DFT results

## W self-diffusion along the Σ19 (116)[1-10] symmetric tilt grain boundary in bcc W
DFT-r2SCAN results
remark: this method missed its lab check
W vacancy migration energy along [1-10]: 1.08 eV
W vacancy migration energy along [33-1]: 1.28 eV
self-interstitial migration barrier along [1-10] (W): 1.34 eV